Simulation summary

| Compound | Space group | Case | experiment | Theory | Remark | Result |
|---|---|---|---|---|---|---|
| Nb3Ag2 intermetallic | I4/mmm | (110)-oriented surface, 7.1 Å film | - | r2SCAN | - | average nearest-neighbour interatomic distance 2.744 Å; height difference between the highest and lowest nuclei in the film 4.839 Å; minimum interatomic distance 2.675 Å |
| NbHfS2Te2 | P2/m | two-dimensional crystal, 1 layer | - | r2SCAN | - | vacuum work function 4.78 eV |
| KAgO2 | Cmcm | - | - | PBEsol | - | compression modulus 33 GPa |
| La2Cu2Ga intermetallic | P4/mbm | Zn substitutional on Ga (ZnGa), 1 in 6 | - | PET-OMAD-S (machine-learned potential) | - | substitution energy E_sub 0.57 eV |
| Cs2KMoCl6 | Fm-3m | - | - | optPBE-vdW | doubtful | CBM effective mass 2.22 m_e |
| Au7Ag2 intermetallic | P-31m | Cd substitutional on Au (CdAu) (next to 6 Ag and 6 Au), 1 in 21 | - | r2SCAN | - | a 5.009 Å; c 7.265 Å; doped-site bond distance d_avg, averaged over the 12 nearest neighbours 2.910 Å; relative change in volume per atom 0.558 % |
| IrCo7Ni2 intermetallic | C2/m | - | - | r2SCAN | - | net magnetic moment μ 1.51 μB/atom |
| Ga5AlSb6 (gallium aluminum antimonide) | Pm | Te substitutional on Sb (TeSb) (site 5 of 6), 1 in 12 | - | r2SCAN | doubtful | substitution energy E_sub 0.37 eV |
| ordered W2.5Mo0.5Ni | P-4m2 | - | - | PBEsol | - | elastic modulus C33 578.0 GPa; elastic modulus C44 97.06 GPa; largest normal-mode wavenumber at the simulation cell's Brillouin-zone center 302.8 cm^-1; Poisson's ratio (Voigt–Reuss–Hill average) 0.304; speed of sound (longitudinal, polycrystalline) 5.364 km/s; v_t (polycrystal) 2.845 km/s |
| Y2RhNiAl intermetallic | Imm2 | (100)-oriented surface, 4.1 Å film | - | mBEEF | doubtful: it includes the strain energy of another functional's geometry | surface energy 1.29 J/m^2 |
| LuSn2 | - | (001) film, about 8 Å thick, with Y for the outermost Lu | - | vdW-DF-C09 | doubtful | density of states N(E) averaged over approximately E_F ± 0.2 eV 0.496 states/eV per atom |
| SrSiAs2(110) | I-42d | 10.1 Å film | - | PBEsol+D3(BJ) | - | computed direct band gap 1.462 eV |
| MgGa | Cmcm | (110) surface, 11.0 Å film | - | HSE06 | - | computed E_g 0.00 eV |
| K2MgH4Cr2O10 | P-1 | Ta substitutional on Cr (TaCr), 1 in 6 | - | r2SCAN | - | substitution energy E_sub -0.64 eV |
| NbCu2 intermetallic | P63/mmc | (10-10)-oriented surface, 12.5 Å film | - | r²SCAN+SOC | - | computed E_g 0.00 eV |
| YPtPdIn | P63mc | - | - | v2-sregTM | - | density of states N(E) averaged over approximately E_F ± 0.4 eV 0.542 states/eV per atom |
| Mn2Al3Si2 (manganese aluminum silicide) | Cm | neutral Al vacancy (VAl) (site 3 of 3), 35-atom cell | - | r2SCAN | - | average nearest-neighbor outward relaxation at the defect site -0.081 Å; largest displacement of a host atom 0.575 Å |
| Al7P2As5 | I-4m2 | Be substitutional on Al (BeAl) (site 2 of 4), 1 in 14 | - | r2SCAN | - | substitution energy E_sub 1.70 eV |
| ZrNb2N (zirconium niobium nitride) | P4/nmm | - | - | HSE06 | - | density of states N(E) averaged over approximately E_F ± 0.2 eV 0.515 states/eV per atom |
| TiV3C2P2 | P3m1 | Se substituting for P (next to 3 Ti and 3 V), 1 in 8 | - | r2SCAN | - | substitution energy E_sub 0.42 eV |
| ordered Cd0.6Hg0.4S0.2Te0.8(11-20) | R3m | 6.8 Å film | - | r2SCAN | - | IP 5.42 eV |
| Y3Al4Ge2 (yttrium aluminum germanide) | P31m | - | - | PBEsol | - | density of states N(E) averaged over approximately E_F ± 0.4 eV 0.409 states/eV per atom |
| SrPb2O2Cl2 | C2/m | neutral Pb-on-Sr antisite, 28-atom cell, from the pure elements | - | LDA | doubtful: it includes the strain energy of another functional's geometry | ΔE_f 4.01 eV |
| MgCdZn3Te5 | R3m | (11-20) surface, 6.6 Å film | - | PBEsol | - | computed direct band gap 1.840 eV |
| LaRhGeO | P4/nmm | (101) surface, 11.1 Å film | - | r2SCAN | - | vacuum work function 2.62 eV |
| VSr3Si2O8 | P-3m1 | As substitutional on Si (As_Si), 1 in 6 | - | r2SCAN | - | a 5.561 Å; c 6.957 Å; doped-site bond distance d_avg, averaged over the 4 nearest neighbours 1.899 Å; relative change in volume per atom 3.229 % |
| CuLa3GeS7 | P63 | Bi substitutional on S (BiS) (site 2 of 3), 1 in 14 | - | LDA | doubtful: it includes the strain energy of another functional's geometry | substitution energy E_sub 4.31 eV |
| B3 aluminium antimonide | - | vanadium substitutional on Al, 1 in 16 | - | PBEsol+DMFT | - | maximum dynamically screened moment of a d shell in the paramagnetic state 2.504 μ_B; instantaneous d-shell moment (maximum over sites) 2.803 μ_B |
| Au4Sn2Bi3 intermetallic | C2/m | (100)-oriented surface, 11.8 Å film | - | HSE06 | - | computed E_g 0.00 eV |
| ordered In0.5Al0.5P0.5Sb0.5(11-20) | P3m1 | 8.5 Å film | - | HSE06@PBE | - | IP 5.45 eV |
| SnGe5S3Te3 | P1 | - | - | HSE06 | - | computed widest band gap in the vicinity of the Fermi level 0.707 eV; computed energy of the lowest unoccupied state relative to the highest occupied state 0.707 eV |
| bcc elemental chromium(311) | - | 6.4 Å film | Cr (Im-3m): mean surface energy = 2.3 J/m² (at the melting point) | HSE06 | doubtful: it includes the strain energy of another functional's geometry | surface energy 4.14 J/m^2 |